r²SCAN on r²SCAN+rVV10 geometries run on substrate-free ultrathin HfO₂ film (polar orthorhombic Pmn21 parent phase, (011) orientation, 5 cation layers), indexed on a 3.4 × 5.1 × 3.8 Å cell, at -3% biaxial strain, bare, faces named by its polarization as cut (remark: not checked against measurements; the film left that phase as it relaxed, and what it became depends on the search) finished: (E_slab − N·E_bulk)/(2A), with E_bulk at the same strain as the slab = 0.789 J/m2, formation energy from unstrained monoclinic (P21/c) bulk = 420.4 meV per cation, E_vac at the face with positive polarisation charge referenced to E_vac at the face with negative polarisation charge = 0.00 eV